First-principles data

one H substituting for O in amorphous In-Ga-Zn oxide (In:Ga:Zn = 1:3:6), q = -1, d(H–Ga) = 1.54 Å, d(H–Zn) = 2.20 Å, d$_{min}$(H···O) = 2.43 Å by r2SCAN (remark: a learned potential made the glass; this method's wavenumbers just missed their lab check) -> maximum harmonic vibrational wavenumber of H 1980 1/cm, net atomic charge of H from Bader analysis -0.39 e